First-principles data

bare C54 TiSi2(001) surface, inhibitor layer of aniline (bound by aniline → C6H6N* + H*), 1.57 nm² periodic slab, molecular surface concentration 0.6 nm⁻² by r2SCAN+rVV10 (remark: the slab has a lower form) -> average N-Ti bond length to the surface 2.04 Å, mean fragment charge (Bader) for the largest adsorbed piece of a molecule -0.61 e, inhibitor-induced change in the dipole moment of the cell, relative to the uninhibited surface, positive if its positive end points away from the surface 0.10 e Å
pristine TiN(100), inhibitor layer of aniline (bound by aniline → C6H6N* + ½ H2), 1.78 nm² periodic slab, molecular surface concentration 0.6 nm⁻² by r2SCAN+rVV10 (remark: its electronic state is in doubt) -> average N-Ti bond length to the surface 2.09 Å, average C-Ti bond length to the surface 2.66 Å, mean fragment charge (Bader) for the largest adsorbed piece of a molecule -0.68 e, inhibitor-induced change in the dipole moment of the cell, relative to the uninhibited surface, positive if its positive end points away from the surface -0.28 e Å